Task: estimate the SevenNet-l3i5 (machine-learned potential) result for Hf2VAl [P4/mmm].
Answer: lowest optical phonon at the zone centre (negative if imaginary) 73.55 cm⁻¹

Task: estimate the MACE-MPA-0 (machine-learned potential) result for VTa3C3Si [R3m].
Answer: shear modulus (Hill average) 34.80 GPa, Young's modulus (Hill average) 98.91 GPa, elastic constant C11 340.4 GPa, elastic constant C12 149.6 GPa, elastic constant C13 156.2 GPa and elastic constant C33 280.4 GPa

Q: What does r2SCAN give for GdAu2Ge2 [I4/mmm]?
A: The magnetic moment is 1.4 μB per atom.

Task: estimate the r2SCAN result for Ti [Fd-3m].
Answer: density 4.378 g/cm³, mean distance to the nearest neighbour 2.835 Å, lattice constant a 7.581 Å and mean distance from the Ti site to its first shell of neighbours 2.965 Å
As measured, Ti (P63/mmc) has a density of 4.5 g/cm³ (wire).